Calculated properties

We ran RPBE at r²SCAN's lattice on N on O's site next to Sr on Hf's site in monoclinic HfO2 in P21/c (charge -1, at a 3-fold site of O, C1 symmetry) and found that its d(N–O) at the defect is 1.555 Å.